First-principles data

Compound & Functional & Remark & High-pressure-limit log₁₀(reaction efficiency per collision) at 100 °C & High-pressure-limit log₁₀(reaction efficiency per collision) at 200 °C & High-pressure-limit log₁₀(reaction efficiency per collision) at 300 °C & High-pressure-limit log₁₀(reaction efficiency per collision) at 400 °C \\
\hline
the gas-phase protolysis TiCl4 + HI → TiCl3I + HCl & transition-state theory with Eckart tunneling on ωB97M-V//ωB97X-D3(BJ) & this method missed its lab check on rates & -13.5 & -11.2 & -9.8 & -8.7 \\